First-principles data

AM05 run on Ba3Sr5 (space group I4/mmm) (remark: doubtful: it relaxed to a cell whose proportions differ from the given one's by over 8%) finished: energy of mixing from Sr and Ba in the Fm-3m structure = -1.060 meV/atom